First-principles data

monoclinic As2 Mo1 Nb1 (space group P2_1/m, No. 11), (0 1 0) surface, 3.5 Å thick | PBE | work function Φ: 4.71 eV
NbSnS4, sheet | PBE | work function Φ: 5.74 eV